Computed values

PdGeSeS₂ [C2/m], F_S defect, Wyckoff position 4i (0.13, 0, 0.96), at the chemical potential limit that most favours the defect / r2SCAN+rVV10 with HSE06 band edges / E_form at the VBM (q = +1): 0.34 eV / E_form at the VBM (q = 0): 1.49 eV / E_form at the VBM (q = -1): 2.81 eV
HfZrO4 [P-1], Al on Zr's site, in the growth that favours it most / r2SCAN with HSE06 band edges / E_form at the VBM (q = +1): 1.70 eV / E_form at the VBM (q = 0): 2.67 eV / E_form at the VBM (q = -1): 3.87 eV
ZnIn2SnP4 [I-42m], Mg on In's site, in the growth that favours it most / r2SCAN with HSE06 band edges / E_form at the VBM (q = 0): 1.15 eV / E_form at the VBM (q = -1): 1.19 eV
Cd₂GeP₄ [Pnma], N_P defect, Wyckoff position 4c at (0.1, 0.25, 0.42), growth conditions giving the defect its lowest formation energy / r2SCAN with HSE06 band edges / E_form at the VBM (q = 0): 1.93 eV / E_form at the VBM (q = -2): 4.89 eV